When the (Vac_N + C_B) complex in h-boron nitride (at the measured lattice, charge -1, spin 1/2, about C1 symmetry, nucleus: B with 3 N at 1.46 to 1.56 Å, 3.03 Å from the atom with the most spin) is calculated with HSE06 (remark: this charge is never the stable one), the e²qQ/h for ¹¹B is 3.22 MHz, the ηQ is 0.25, the net unpaired spin inside the atomic Voronoi polyhedron is 0.019 electrons and the net p-electron spin within the atom's projector augmented-wave sphere is 0.008 electrons.